Simulation summary

Task: estimate the LDA + Kubo-Greenwood on PBEsol geometries result for randomly distributed substitutional Sb on Mo sites in Mo (space group Im3̄m, no. 229) (c = 3.0/100 per lattice site, no phonons, direction-averaged).
Answer: residual electrical resistivity 23.0 uOhm cm and residual resistivity per unit defect concentration 7.7 μΩ cm per % of sites